PBEsol predicts that a (001)-oriented surface of HfCoSi2 (Cmcm, #63) (13.6 Å film) has a work function of 4.52 eV. LDA predicts that a (100)-oriented surface of Hf4AlP (I422, #97) (16.3 Å film) has a work function of 2.99 eV. HSE06 gives a (110) film of FeSi (about 14 Å thick) a work function of 4.97 eV. optPBE-vdW predicts that a (010)-oriented surface of Ti4Mo3 (Cm, #8) (7.9 Å film) has a work function of 3.76 eV. HSE06 predicts that a (010)-oriented surface of Pd2In (Pnma, #62) (4.2 Å film) (remark: doubtful: the cells may differ in a second way, such as a distortion that only some of them made, so their differences needn't come from the stated change) has a work function of 4.44 eV. BLYP gives a (010)-oriented surface of RhNiCu2 (C2/m, #12) (7.7 Å film) a work function of 4.07 eV. r2SCAN gives the (100) surface of YGe3 (Cmcm) (8.0 Å film) a work function of 4.35 eV. SOGGA predicts that a (100) film of RhAs (about 11 Å thick) has a work function of 4.87 eV. r²SCAN+rVV10 gives a (001)-oriented surface of TaNi (P4/nmm, #129) (5.8 Å film) a work function of 4.68 eV. AM05 predicts that a (100)-oriented surface of Co2Zn2Ga (P4/mbm, #127) (8.8 Å film) has a work function of 3.89 eV. vdW-DF-cx gives the (001) surface of Ni6AuZn5 (P2/m) (12.5 Å film) (remark: doubtful: the cells may differ in a second way, such as a distortion that only some of them made, so their differences needn't come from the stated change) a work function of 4.52 eV. PBEsol predicts that a (110)-oriented surface of ScNbCo2 (P4/mmm, #123) (6.4 Å film) has a work function of 3.94 eV. GAM predicts that the (110) surface of WPd3Cu2 (P4/mmm) (7.8 Å film) has a work function of 4.50 eV. HSE06 gives a (110)-oriented surface of Pd4Cu5 (I4/mmm, #139) (5.7 Å film) a work function of 4.51 eV. r2SCAN gives the (001) surface of SrCaAg (C2/m) (14.5 Å film) a work function of 2.70 eV. LDA predicts that a (001)-oriented surface of B20 nickel monosilicide (P2_13, #198) (11.2 Å film) has a work function of 4.92 eV. When NiSi (Pnma) is measured, the work function is 4.82 eV.